Calculated properties

Ag2PdO2 (C2/m), (110) surface, 11.3 Å film; MACE-MPA-0 (machine-learned potential); surface energy 0.99 J/m²
(1 1 0) Ag3 Ga2 Sr1 surface (C2/m, monoclinic), 8.2 Å slab; r²SCAN+D4 (remark: doubtful: it includes the strain energy of another functional's geometry); surface energy 1.03 J/m²
(1 0 0) In1 Ir2 Nb2 surface (P4/mbm, tetragonal), 3.8 Å slab; HSE (remark: doubtful: it includes the strain energy of another functional's geometry); surface energy 2.19 J/m²
(1 0 1) As2 Cs1 Ru2 surface (I4/mmm, tetragonal), 7.7 Å slab; GGA-PBEsol; surface energy 1.16 J/m²
(1 0 0) Ba1 Ge1 Ir1 Sn1 surface (P4/nmm, tetragonal), 4.2 Å slab; PET-MAD-S 1.6 (machine-learned potential); surface energy 0.74 J/m²
(0 0 1) Se2 Ti1 surface (Fd$\bar{3}$m, cubic), 10.0 Å slab; GGA-PBEsol; surface energy 0.46 J/m²
(0 1 0) O4 Ti1 V1 surface (P2$_{1}$/m, monoclinic), 9.2 Å slab; HSE; surface energy 0.60 J/m²
(11$\bar{2}$0) Cu4 Pt3 surface (R3m, rhombohedral), 5.3 Å slab; PET-OMat-S (machine-learned potential); surface energy 1.85 J/m²
(1 1 0) Al surface (I4/mmm, tetragonal), 4.0 Å slab; r²SCAN (remark: doubtful: it includes the strain energy of another functional's geometry); surface energy 1.16 J/m² [experiment: Al (Fm-3m): mean surface energy = 1.08 J/m² (polycrystal)]
(1 0 0) Co1 Ni2 Si4 V2 surface (I4mm, tetragonal), 5.7 Å slab; GGA-PBEsol; surface energy 1.91 J/m²
(1 1 0) fluorite CeO$_{2}$ surface, 9.5 Å slab; SevenNet-l3i5+D3(BJ) (machine-learned potential); surface energy 1.37 J/m² [experiment: CeO2 (Fm-3m): mean surface energy = 1.16 J/m² (surface enthalpy, anhydrous surface, averaged over facets, calorimetry on nanoparticles)]
(11$\bar{2}$0) Be1 Cd1 Hg1 S3 surface (P3m1, trigonal), 5.8 Å slab; HSE; surface energy 0.19 J/m²